Calculated properties

Q: What does DFT-r2SCAN give for tetragonal Mo-Ru-Ir-Al compound Mo2RuIr5Al4 [I4/mmm] (+0.8% uniaxial strain along [100])?
A: The unit-cell parameter c is 19.79 Å, the mass per unit volume is 13.61 g/cc, the average nearest-neighbour interatomic distance is 2.588 Å, the shortest Al–neighbor distance in the first coordination shell is 2.538 Å, the longest Al–X distance (X = first-shell neighbor) is 3.024 Å and the average Poisson strain is -0.215 %.

Q: What does AM05 give for monoclinic rubidium potassium sodium bromide (RbK2NaBr4) [P2/m]?
A: The direction-averaged optical dielectric constant is 2.601 and the directionally averaged long-wavelength refractive index is 1.613.

Task: estimate the DFT-HSE06 result for monoclinic CsRbTlInTe2 [Pm].
Answer: average volume per atom 44.8 Å³/atom

Q: What does rev-vdW-DF2+U give for tetragonal erbium iron silicide (ErFe2Si2) [I4/mmm] (+2% biaxial strain in the (001) plane) (remark: doubtful)?
A: The near-Fermi-level density of states (DOS, window half-width ≈ 0.2 eV) is 1.542 states/eV per atom.

Q: What does DFT-PBEsol give for tetragonal PbGeAs2 [I-42d] (remark: doubtful: differences from other cells or methods may come from unequal k-meshes, smearings or other settings; without LO-TO splitting)?
A: The ω_max(Γ) is 265 cm⁻¹.

Q: What does GFN1-xTB (tight binding) give for trigonal TiSi3C4 [P3m1]?
A: The conduction-band effective mass is 1.76 m_e.

Q: What does HSE12s give for CdSb-type zinc monoarsenide (-2.4% uniaxial strain along [010])?
A: The theoretical lowest direct bandgap is 1.423 eV.

Q: What does DFT-HSE06 give for trigonal WMoSi2C4 [P3m1] (+2% uniaxial strain along [0001])?
A: The average volume per atom is 11.5 Å³/atom.

Task: estimate the DFT (LDA) result for trigonal WSi2C3 [P3m1].
Answer: average volume per atom 10.9 Å³/atom

Q: What does DFT (LDA) give for orthorhombic scandium indium gallium nitride (Sc2InGaN4) [Cmmm]?
A: The average volume per atom is 10.8 Å³/atom.

Q: What does r2SCAN+SOC give for trigonal hafnium niobium zinc carbide (HfNbZnC) [P-3m1]?
A: The theoretical Eg is 0.00 eV.

Task: estimate the DFT-PBEsol result for orthorhombic Ti-Ni compound TiNi2 [Cmcm] (-1% uniaxial strain along [010]).
Answer: strain energy Es 0.734 meV per atom and uniaxial stress (tension positive) -1.745 GPa

Q: What does PET-OMAD-S (machine-learned potential) give for cubic Cd-Rh-Zn compound CdRh2Zn [Fm-3m]?
A: The average volume per atom is 14.6 Å³/atom.

Task: estimate the DFT-r2SCAN result for tetragonal gallium aluminum phosphide (Ga2Al3P5) [I-4m2].
Answer: lowest zone-centre optic mode frequency (negative when imaginary) 83.87 cm⁻¹, κl,avg (300 K) 41.85 W m⁻¹ K⁻¹, lattice thermal conductivity perpendicular to the c axis at 300 K 49.84 W m⁻¹ K⁻¹ and isotopically pure lattice thermal conductivity κ_pure at 300 K, averaged over x, y and z 42.84 W m⁻¹ K⁻¹

Task: estimate the DFT-r2SCAN result for tetragonal zirconium niobium carbide (ZrNb3C4) [I4/mmm].
Answer: ab-plane electron-phonon resistivity at 300 K 27.99 micro-ohm cm, c-axis ρe-ph at 300 K 36.12 micro-ohm cm, λ 0.937 and electronic mean free path at T = 300 K 3.250 nm

Task: estimate the DFT-r2SCAN result for monoclinic potassium gold sulfide (KAuS3) [C2/c].
Answer: average volume per atom 27.2 Å³/atom

Q: What does DFT-PBEsol give for trigonal calcium magnesium phosphide (CaMg5P4) [P-3m1] (+2.4% biaxial strain in the (0001) plane)?
A: The static k value is 19.8.

Q: What does rSCAN give for ZrC2 [P6/mmm] (on the lattice of ZrB2)?
A: The near-Fermi-level density of states (DOS, window half-width ≈ 0.2 eV) is 0.310 states/eV per atom and the average electron speed at the Fermi level is 8.388 10⁵ m/s.

Task: estimate the DFT (LDA) result for tetragonal yttrium nickel mercury germanide (YNiHgGe2) [I-4m2].
Answer: near-Fermi-level density of states (DOS, window half-width ≈ 0.2 eV) 0.246 states/eV per atom

Task: estimate the DFT-PBEsol result for rhombohedral lithium barium silver bromide (LiBa2AgBr6) [R3].
Answer: average volume per atom 30.5 Å³/atom

Task: estimate the vdW-DF2 result for cubic Pd-Cu-Sn compound PdCuSn2 [Fm-3m].
Answer: lowest zone-centre optic mode frequency (negative when imaginary) 33.41 cm⁻¹

Task: estimate the DFT-HSE06 result for InAlAsSb [P2221].
Answer: theoretical lowest direct bandgap 0.738 eV

Task: estimate the DFT-PBEsol result for Cs2NaInH6 [Fm-3m].
Answer: lowest zone-centre optic mode frequency (negative when imaginary) 74.61 cm⁻¹, direction-averaged optical dielectric constant 4.148, directionally averaged long-wavelength refractive index 2.037 and linear birefringence (e-ray index minus o-ray index) 0.000

Q: What does rVV10 give for TiClI3 [P63mc] (at 1.5 GPa) (remark: without LO-TO splitting)?
A: The ω_max(Γ) is 439 cm⁻¹.

Q: What does AM05 give for orthorhombic Zr-Co-Ag compound Zr2Co2Ag [Immm] (-1.5% biaxial strain in the (001) plane)?
A: The near-Fermi-level density of states (DOS, window half-width ≈ 0.2 eV) is 0.936 states/eV per atom and the maximum site-projected spin moment is 0.000 μB.

Task: estimate the WC result for rhombohedral In5N4P [R3m].
Answer: average volume per atom 17.6 Å³/atom

Q: What does DFT (LDA) give for monoclinic MoTiSe2Te2 [P2/m]?
A: The near-Fermi-level density of states (DOS, window half-width ≈ 0.2 eV) is 0.769 states/eV per atom.

Q: What does GFN1-xTB (tight binding) give for orthorhombic Ga3AlPAs3 [Pmm2] (remark: without LO-TO splitting)?
A: The ω_max(Γ) is 376 cm⁻¹.

Task: estimate the PET-OMAD-S (machine-learned potential) result for tetragonal tungsten ruthenium silicide (WRu2Si) [P4/mmm].
Answer: incompressibility 288 GPa

Task: estimate the DFT-HSE06 result for tetragonal BaBiO2I [I4mm].
Answer: ΔHf -1.80 eV atom⁻¹

Q: What does DFT-PBEsol give for Mo [Im-3m] (+1.6% biaxial strain in the (111) plane, other dimensions held)?
A: The ρλ figure of merit for basal-plane transport is 6.126 10⁻¹⁶ Ω m², the ρ0 × λ (∥ c) is 6.159 10⁻¹⁶ Ω m², the strain energy Es is 15.17 meV per atom and the average in-plane stress (tensile positive) is 9.418 GPa.

Task: estimate the DFT-HSE06 result for tetragonal Mo-Al compound Mo2Al [I4/mmm].
Answer: theoretical Eg 0.00 eV